Simulation summary

The etch step (*Ge)2SiF2 + HF(g) → (*Ge)SiF3 + *GeH (HF breaking the Si-Ge back bond; once the site has reacted with 1 HF) on Si<sub>0.5</sub>Ge<sub>0.5</sub>(100)-(2×1) with its dimer atoms each bearing one H (site with one Si atom initially bonded to two F (1.60, 1.60 Å) and two Ge (2.37, 2.37 Å), 1.22 nm² surface cell) was studied in HSE06-D3(BJ)//r²SCAN+rVV10 (remark: not checked against measurements; one random arrangement of the alloy), where its adsorption energy before reaction (negative if bound) equals -0.24 eV and its reaction energy ΔE<sub>r</sub> from the isolated reactants to the product equals -0.93 eV. Within HSE06 on r²SCAN geometries, an O atom (bonded to 2 In and 2 Zn; 3.26 Å from the defect) at interstitial H (charge +1; as a hydroxyl; nearest metals Ga at 2.3 Å, Zn at 2.5 Å, Zn at 2.5 Å, In at 2.6 Å and Zn at 2.7 Å) in amorphous InGaZnO<sub>4</sub> (a-InGaZnO<sub>4</sub>) (remark: such values missed their lab check; a learned potential made the glass) is found to have an oxygen-17 quadrupolar coupling C_Q of 3.48 MHz. Within a collision-limit estimate on r²SCAN-D4//PBE0-D3(BJ), the gas-phase reaction ZnCl2(py) → ZnCl2 + pyridine (py: pyridine) (remark: not checked against measurements) is found to have an upper limit of log10 k∞ (k∞ in s⁻¹) at 200 °C of 5.4, an upper limit of log10 k∞ (k∞ in s⁻¹) at 300 °C of 7.5 and an upper limit of log10 k∞ (k∞ in s⁻¹) at 400 °C of 9.0. Within DFT-r2SCAN, layer-doped Pca21 HfO<sub>2</sub> (Al cation fraction 6.25%, adjacent cation planes parallel to the ab plane filled in succession, charge compensated by vacancies on 1.56% of the O sublattice) (homogeneous switching via polar/spacer layer exchange, stress-free Hf<sub>30</sub>Al<sub>2</sub>O<sub>63</sub> cell) (remark: the same calculation in r2SCAN+rVV10 missed its lab check; another path to the same state is lower; real films switch at far lower fields) is found to have an intrinsic coercive field for forward switching, from the steepest slope of the energy path of 15.3 MV/cm and an E<sub>c</sub>,int from the path's maximum slope, backward direction of 14.7 MV/cm. Within DFT-HSE06, C replacing O in wurtzite zinc oxide (P6<sub>3</sub>mc) (charge -1, spin 1/2, about C1 symmetry, nucleus: O with 4 Zn at 1.95 to 2.03 Å, 3.24 Å from the atom with the most spin, mean of 2 alike) is found to have an integrated p spin density inside the atomic PAW sphere of 0.017 electrons. Within HSE06 + Boltzmann transport with a constant mean free path, LiBi (P4/mmm) (r2SCAN structure) (remark: not checked against measurements) is found to have a transverse orbital magnetoresistance Δρ/ρ at Bλ = 100 T nm (averaged over three axes) of 1.1 %, a transverse orbital magnetoresistance Δρ/ρ at Bλ = 1000 T nm (averaged over three axes) of 28 %, an orbital LMR at B × MFP = 100 T nm (mean of three axes) of 0.23 % and an orbital LMR at B × MFP = 1000 T nm (mean of three axes) of 5.6 %. TaCl5 adsorbed on a full inhibitor layer of butanethiol (bound by BuSH → C4H9* + S* + ½ H2; 2.7 per nm²), less one molecule per cell, on bare W(110) (1.48 nm² cell) was studied in r²SCAN+rVV10, where its nearest-neighbor distance from the molecule's Cl to surface W equals 2.53 angstrom, its nearest-neighbor distance from the molecule's Ta to surface W equals 2.64 angstrom, its z(Ta, precursor) − z(top heavy atom, undisturbed layer) equals -2.1 angstrom and its net Bader charge of the adsorbed molecule equals -1.36 e. A surface N atom (bonded to 2 H and Si, and to Hf of the adsorbate; donating an H bond to N; level with the adsorbate-free surface's top heavy atom; one of 3 alike) beside the adsorbed product of the step N-H* + HfCl4 → N-HfCl3* + HCl on β-Si<sub>3</sub>N<sub>4</sub> (0001) with surface densities of 6.0 nm⁻² for NH<sub>2</sub> and 6.0 nm⁻² for NH (areal coverage of 0.67 per square nanometer) was studied in r²SCAN ΔSCF on r²SCAN+rVV10 geometries (remark: its lab check passed, but had no case like this; the product may have lower forms), where its N 1s core-electron binding energy (CEBE) from the adsorbate-free substrate's vacuum level on a scale anchored to one measured line equals 402.24 eV, its XPS chemical shift of N 1s from the substrate component equals 1.82 eV, its N 1s BE shift from the substrate line (initial-state part only) equals 1.16 eV and its relaxation contribution to the N 1s chemical shift with respect to the substrate peak equals 0.66 eV. Within r²SCAN+rVV10, an unsupported 8-cation-layer (011) slab cleaved from ferroelectric o-HfO<sub>2</sub> (Pca21) (polar axis [001], 3 added O (peroxo) per side per 37 Å² cell) (remark: not checked against measurements) is found to have a mean bond length of peroxide O bound to 3 cations (at the polarization's positive face) of 2.23 Å and a mean Bader charge of peroxide O bound to 3 cations (at the polarization's positive face) of -0.78 e. Within r²SCAN + T-matrix and Boltzmann transport, Cl on N's site in wurtzite GaN (P63mc) (charge +2, no free-carrier scattering, 1e20 defects/cm³, averaged over directions) (remark: this method missed its lab check on dopants that give free carriers; the defect's scattering is probably a little low) is found to have a lattice thermal conductivity κ<sub>L</sub> at 200 K of 182 W/(m K), a lattice thermal conductivity κ<sub>L</sub> at 400 K of 92.7 W/(m K) and a lattice thermal conductivity κ<sub>L</sub> at 600 K of 65.8 W/(m K). Li2RhAl (F-43m) was studied in r²SCAN + SOC (remark: not checked against measurements), where its ρ₀λ figure of merit in the constant-mean-free-path approximation equals 9.68 ×10⁻¹⁶ Ω m². Al substituting for Si at the (113) twin boundary in C54 TiSi2 (2.79 solute atoms per nm², with a the shortest axis and c the longest) was studied in DFT-r2SCAN, where its nearest-neighbour Al–Si spacing (minimum) equals 2.64 angstrom, its nearest-neighbour Al–Ti spacing (minimum) equals 2.78 angstrom, its Bader charge of the Al solute equals 0.88 e and its increase in normal expansion over the pure, solute-free grain boundary equals 0.01 angstrom. the gas-phase DEA reaction SiBr<sub>4</sub> + e⁻ → SiBr<sub>3</sub>⁻ + Br was studied in CCSD(T)//ωB97X-D3(BJ) (remark: not checked against measurements), where its thermochemical threshold at 0 K equals 0.62 eV. Within r²SCAN+rVV10, the reaction Si-O + HF → Si-F + H-O of one molecule with one Si-O bond in carbon-doped oxide (SiCOH) with two CH3 for every three Si (amorphous Si<sub>27</sub>C<sub>18</sub>O<sub>45</sub>H<sub>54</sub> model) (single site chosen for a low-energy transition state: bond length 1.63 Å, Si under attack with 3 O and 1 C neighbors, departing O with 2 Si neighbors and a bond angle of 134°) (remark: barely checked against measurements; the glass is a bond-switching model; probably about 0.2 eV too low, to judge by coupled cluster on molecules; the highest of 2 saddles) is found to have a relative TS energy ΔE<sub>TS</sub> (w.r.t. the gas-phase reactant and guest-free glass) of 0.56 eV and a barrier height from the molecule's lowest-energy configuration adjacent to the bond of 1.00 eV. Within r²SCAN-D4//ωB97X-D3(BJ), the gas-phase dissociative ionization e⁻ + TiF3(NMe2) → TiF3 + NMe2⁺ + 2 e⁻ (remark: not checked against measurements; a ground state's spin is unsure; the ion is taken intact, though it has a lower isomer) is found to have a thermochemical threshold at 0 K of 11.88 eV. gas-phase protolytic ligand exchange between TaF5 and (CH3)2NNH2 forming Ta(CH3N(CH3)NH)F4 and HF was studied in PBE0-D3(BJ)//ωB97X-D3(BJ) (remark: the same calculation in ωB97M-V missed its lab check on transition metals' reaction enthalpies), where its enthalpy change of the reaction at 298 K equals 14.3 kJ mol⁻¹.